DFT results

According to r2SCAN+rVV10 shifted to the HSE06 gap, C12H7Cl4NO2S in P-1 has a refractive index at long wavelengths of 1.79, an electronic permittivity of 3.21, a refractive index at 589 nm of 1.84, a birefringence at long wavelengths of 0.217, a birefringence at 589 nm of 0.238 and a Abbe number of 22.